[DFT-PBE] zabuyelite (dilithium carbonate), (0 0 1) face, 11.5 Å thick layer: specific surface energy = 0.2 J/m2
[DFT-PBE] Al2GaN4Sc(0 1 0) slab [Cm, #8], 6.5 Å thick layer: conduction band minimum below the vacuum level = 2.8 eV